{"compound": "4H-SiC", "system": "complex of vanadium at the Si position and a Si-on-C antisite, 4H polytype, charge -1, spin 1, on the quasi-cubic site of C and the quasi-cubic site of Si, about C3v symmetry, nucleus: V with 4 C at 2.00 to 2.42 Å and 4 Si at 2.28 to 2.65 Å, part of the defect and with the most spin", "method": "PBEsol on HSE06 geometries", "integrated spin magnetization in the atom's Voronoi volume [electrons]": 1.438}
{"compound": "monoclinic HfO2", "space_group": "P21/c", "system": "In on Hf's site next to Sc on Hf's site, charge -1, spin 1/2, about C1 symmetry, nucleus: Hf with 7 O at 2.05 to 2.25 Å, 2.1 Å from the atom with the most spin", "method": "HSE06", "remark": "a lower, rearranged state exists", "integrated spin magnetization in the atom's Voronoi volume [electrons]": -0.009, "site-projected net spin of s character (PAW sphere) [electrons]": -0.001, "local p-channel spin population (PAW-sphere projection) [electrons]": -0.001, "d-projected spin magnetization within the atom's PAW sphere [electrons]": -0.010}